a single Sb adatom on monolayer MoS2
functional: PBEsol
remark: the same calculation in r2SCAN+rVV10 missed its lab check on barriers; the search for paths was incomplete; a saddle lies slightly off the traced path; assumes that the spin changes freely along the path
lowest hopping diffusion barrier: 0.236 eV

Ru/Mo(110) (single adatom, 1.5% biaxial compression)
functional: PBEsol
remark: not checked against measurements
lowest hopping diffusion barrier: 0.765 eV

S monomer on Cu(111)
functional: PBEsol
remark: the same calculation in r2SCAN+rVV10 missed its lab check on barriers
lowest hopping diffusion barrier: 0.163 eV

a single Pt adatom on one layer of pseudomorphic Pt on Ir(111)
functional: PBEsol
remark: not checked against measurements; the added element's arrangement is assumed
lowest hopping diffusion barrier: 0.259 eV